In-Ga-Zn oxide (amorphous, 1:1:2 metal atomic ratio), Zn atom (neighbours O at 1.92, 1.95, 2.02 and 2.17 Å; nearest metal Ga at 2.75 Å; 2.46 Å from the defect) at interstitial H (charge +1; as a hydroxyl; nearest metals Zn at 2.5 Å, Zn at 2.5 Å, In at 2.7 Å, In at 2.7 Å and In at 2.7 Å) | HSE06 on r2SCAN geometries (remark: such values missed their lab check; a learned potential made the glass; includes a lasting rearrangement of the glass) | quadrupole coupling C_Q of ⁶⁷Zn: 34.7 MHz | field-gradient asymmetry η: 0.54
gallium(III) nitride, F-Sc pair (F_N–Sc_Ga), defect charge of +2 | DFT (r2SCAN) (remark: such values missed their lab check, which had only other elements) | initial-state Ga 2p binding-energy shift from the perfect crystal (mean over 3 atoms 2.7 Å from the defect's centre): 1.60 eV | initial-state Ga 2p binding-energy shift from the perfect crystal (one atom 3.4 Å from the defect's centre): 0.68 eV
TiN(111), with a full layer of NH in the places of the next N, reaction N-H* + SiH2(NEt2)2 → N-SiH2(NEt2)* + HNEt2 (first ligand exchange), lateral cell area of 0.93 nm² | r2SCAN+rVV10 (remark: not checked against measurements; the by-product is still bonded) | reaction energy (from the separated reactants to the adsorbed products, before desorption): -0.02 eV | desorption energy of the gaseous product: 0.43 eV
indium gallium zinc oxide in #10, Ga-O pair (Ga_Zn–O_i), no cation disorder, net spin moment per supercell 1 μB in charge state 0 and 0 μB in charge state -1 | HISS (remark: one charge is never the lowest (negative U)) | mass-weighted displacement ΔQ between the charge states (0/-1): 4.14 amu^½ Å | largest displacement of an atom between the charge states (0/-1): 0.30 Å
V_Ga near the interface of pseudomorphic In0.5Ga0.5As on InP(001), 5.2-Å depth into In0.5Ga0.5As relative to interface 1, bonded to 4 As atoms | hybrid DFT (HSE06) (remark: one site in one model; one charge is only metastable; this method missed its lab check) | transition level above valence band of In0.5Ga0.5As (-2/-3): 0.54 eV | transition level below conduction band of In0.5Ga0.5As (-2/-3): -0.03 eV | transition level above valence band of InP (-2/-3): 1.01 eV | transition level below conduction band of InP (-2/-3): 0.31 eV
dissociation of adsorbed SiH3N(CH3)2 into adsorbed N(CH3)2 and SiH3 on Si-terminated TaSi2(10-12) with 15.7 preadsorbed F atoms per nm², lateral cell area: 1.53 nm² | RPBE//rev-vdW-DF2 (remark: the layer has a lower arrangement that the search missed; the barrier may be too high, as the path starts above the reactants' lowest state; the surface itself rearranges; counts from the reactant's rearranged layer; the top may be too high, as its layer is in a higher form than the reactant's; the search may have missed a lower arrangement of the layer; may include a further rebuilding of the surface; only an estimate, as no saddle converged; it binds differently on the clean surface) | energy of the transition state less that on the clean surface, both relative to the gas: 2.88 eV
isolated In adatom on Mo(211) | DFT (PBEsol) (remark: the same calculation in r2SCAN+rVV10 missed its lab check on metal adatoms) | adsorption energy from the free atom (negative if bound): -3.945 eV
PtAl2 in Fm-3m, fluorite-type structure, in shear on (111) along [11-2], other stresses relaxed | DFT (r2SCAN) (remark: past the first instability in r2SCAN) | distance between the Al-Al neighbours that the load stretches most (at 17.5% shear strain): 3.252 Å | distance between the Al-Al neighbours that the load stretches most (at 21% shear strain): 3.352 Å | distance between the Al-Al neighbours that the load stretches most (at 24.5% shear strain): 3.452 Å | distance between the Al-Al neighbours that the load stretches most (at 28% shear strain): 3.563 Å | distance between the Al-Al neighbours that the load stretches most (at 31.5% shear strain): 3.681 Å | distance between the Al-Al neighbours that the load stretches most (at 33% shear strain): 3.744 Å
baddeleyite (zirconium oxide), Ga-vacancy pair (Ga_Zr–V_O), charge -2, spin 1/2, on the O site with 3 Zr at a mean 2.09 Å, about C1 symmetry, nucleus: Zr with 7 O at 2.04 to 2.27 Å, 3.46 Å from the atom with the most spin | hybrid DFT (HSE06) (remark: hardly checked against measurements for such a metal; much of the isotropic part may be the PAW potential's error; the isotropic part is numerically unsure by about 3 MHz; the orbital term is left out, and may be large; the isotropic part lacks core polarization) | principal ⁹¹Zr hyperfine value (smallest in size): -9.01 MHz | principal ⁹¹Zr hyperfine value (middle in size): -10.9 MHz | principal ⁹¹Zr hyperfine value (largest in size): -11.5 MHz
β-gallia in #12, In-O pair (In_Ga–O_i), charge -1, spin 1/2, on the Ga site with 6 O at a mean 2.00 Å, about C1 symmetry, nucleus: Ga with 6 O at 1.92 to 2.13 Å, 2.68 Å from the atom with the most spin | PBEsol on HSE06 geometries (remark: this charge is never the stable one; the isotropic part lacks core polarization) | isotropic ⁶⁹Ga hyperfine coupling a: -18.7 MHz | axial ⁶⁹Ga hyperfine coupling b (A∥ = a + 2b): -0.36 MHz
the reaction Mo((CH3)3CN)2(N(CH3)2)2* → Mo((CH3)3CN)(N(CH3)2)2* + (CH3)3CN* on Si-terminated tetragonal MoSi2(112) precovered with 4.8 H per nm², 1.65 nm² cell | harmonic transition-state theory on r2SCAN+rVV10//rev-vdW-DF2 (remark: the same calculation in rev-vdW-DF2 missed its lab check on clean surfaces' barriers; may be too fast, as any rise to the separated fragments isn't counted) | log10 of the forward rate constant in s⁻¹ (200 °C): -5.7 | log10 of the forward rate constant in s⁻¹ (300 °C): -2.5 | log10 of the forward rate constant in s⁻¹ (400 °C): -0.3 | log10 of the reaction probability per collision from the gas (300 °C, if the layer doesn't block it): 0.0
amorphous In-Ga-Zn oxide (In:Ga:Zn = 1:4:1), In atom (with a share of the trapped electrons; neighbours O at 2.25, 2.26, 2.28 and 2.28 Å; nearest metal Ga at 2.93 Å; 4.62 Å from the defect) at interstitial H (charge -1; as a hydroxyl; nearest metals Ga at 2.4 Å, In at 2.7 Å, Ga at 3.0 Å, Ga at 3.3 Å and Ga at 3.4 Å) | DFT (r2SCAN) (remark: a learned potential made the glass; metals trap two of the electrons, and in HSE06 such forms are almost never as stable as charge +1; includes a lasting rearrangement of the glass) | gain of s electrons in the atom's sphere (relative to the same atom without the defect): 0.15
α-AlF3 in R-3c, interstitial Au, with the pure elements as reservoirs | hybrid DFT (HSE06) (remark: a lower state may be missing; not checked against measurements) | formation energy with Fermi level in mid gap: 5.08 eV | most stable charge with Fermi level in mid gap: 1 e | formation energy with Fermi level at valence band top (charge +2): -2.13 eV | formation energy with Fermi level at valence band top (charge +1): -0.19 eV | formation energy with Fermi level at valence band top (charge -1): 14.36 eV
CoAl in Pm-3m, Br migration by the interstitial mechanism, at the highest saddle for diffusion in three dimensions, Br next to 2 Co and 3 Al, host Al displaced off the lattice sites | DFT (r2SCAN) (remark: run without spin, though r2SCAN would give the crystal moments) | shortest Br-Co distance: 2.05 Å | shortest Br-Al distance: 2.11 Å | distance of Br from the nearest ideal Al site (a vacated one): 1.39 Å | length of Br's hop: 1.24 Å
single Cl atom adsorbed on the Se side of free-standing 2H Janus MoSSe monolayer | dielectric-dependent range-separated hybrid r2SCAN (remark: such values missed their lab check) | transition level above valence band (+1/0): 0.28 eV | transition level below conduction band (+1/0): 2.32 eV | transition level relative to the vacuum level (+1/0): -6.06 eV | transition level above valence band (0/-1): 1.16 eV | transition level below conduction band (0/-1): 1.43 eV | transition level relative to the vacuum level (0/-1): -5.18 eV
Ru in Fm-3m, in tension along [110], other stresses relaxed | RPBE (remark: past the first instability in r2SCAN) | true tensile stress (at 5% tensile strain): 18.7 GPa | true tensile stress (at 7.5% tensile strain): 25.6 GPa | true tensile stress (at 10% tensile strain): 30.6 GPa | true tensile stress (at 12.5% tensile strain): 33.9 GPa | true tensile stress (at 15% tensile strain): 35.1 GPa | true tensile stress (at 16.2% tensile strain): 35.0 GPa